formula	system	theory	remark	result
Mo(110)-(2×1)-O (θ = 1/2, 3-fold hollow sites)	surface Mo atom (bonded to O and 10 Mo, and to O and C of the adsorbate; 1.1 Å below the adsorbate-free surface's top heavy atom) beside intact adsorbed W(CO)6, adsorbed at an areal density of 0.89/nm²	r2SCAN ΔSCF on r2SCAN+rVV10 geometries	its lab check passed, but had no case like this; at best metastable, as a reacted form is lower	EB(Mo 3d5/2) (EF = 0, calibrated to one experimental line) 228.29 eV; Mo 3d5/2 core-level shift with respect to the substrate line 0.39 eV; Mo 3d5/2 XPS shift due to initial-state effects, measured from the substrate's own peak 0.53 eV; ΔBE_final(Mo 3d5/2) vs. substrate peak -0.14 eV
freestanding (001)-oriented antipolar Pbca Hf0.5Zr0.5O2 thin film with a thickness of 6 cation layers	(hkl) in the 10.0 × 5.2 × 5.1 Å cell setting, Hf/Zr ordered in alternate planes, in-plane εxx = εyy = +3%, no adsorbates	one-shot HSE06 on r2SCAN+rVV10 orbitals and geometries	this method missed its lab check; the k-mesh can miss a band edge	E_vac − E_VBM(bulk) averaged over both surfaces 8.93 eV
pristine RuAl(110)	Sn atom (bonded to 3 Cl, and to Ru of the surface) of intact adsorbed SnCl4, adsorbed at an areal density of 1.00/nm²	r2SCAN on r2SCAN+rVV10 geometries	partly dissociated, with a bond stretched by over 18%; at best metastable, as a reacted form is lower	ground-state Bader charge of Sn 1.31 e; Bader charge on Sn in the core-hole state, including the charge of the hole 1.31 e; Bader electrons gained by the adsorbate upon core-hole creation (overestimates the charge transfer) 0.89
single-atom Ag on a suspended graphene sheet with a 4O-substituted divacancy rim	transition state for permeation through the layer	r2SCAN+rVV10	-	atom-to-midplane distance of the sheet 1.50 angstrom; Bader charge of Ag 0.71 e; local magnetic moment on the Ag atom from Hirshfeld partitioning 0.09 Bohr magnetons; net spin magnetization 1 Bohr magnetons; nearest-neighbour Ag–O distance 2.19 angstrom; E_def of the sheet 2.32 eV